First-principles data

Q: What does r2SCAN+rVV10 give for GeAs4S8(320) surface (F-43m, No. 216) (remark: perhaps lowered by a distortion)?
A: The surface energy is 0.26 J/m².

Task: estimate the r2SCAN+rVV10 result for the (011) surface of Ba4BiS2 (Cmcm).
Answer: surface energy 0.54 J/m²

Q: What does r2SCAN+rVV10 give for kesterite Cu2ZnSnS4(101) surface?
A: The surface energy is 0.67 J/m².

Task: estimate the r²SCAN result for Ni4Si(110) surface (I4/m, No. 87) (spin polarisation off).
Answer: surface energy 2.44 J/m²

Task: estimate the GGA-PBEsol result for Nb2CP MAX phase(10-11) surface.
Answer: surface energy 2.32 J/m²

Q: What does r2SCAN+rVV10 give for dolomite-type MgSn(BO3)2(2-1-16) surface?
A: The surface energy is 1.47 J/m².

Task: estimate the r²SCAN result for the (130) surface of Cs2MnS2 (Ibam).
Answer: surface energy 0.19 J/m²

Q: What does r²SCAN give for Hf2Cu2Ga3(001) surface (Cmcm, No. 63)?
A: The surface energy is 1.63 J/m².